With DFT (LDA), we obtain for Zr2Ni2Ag (space group P4/mbm) (remark: doubtful: it includes the strain energy of another functional's geometry) a formation energy per atom of -0.4 eV per atom.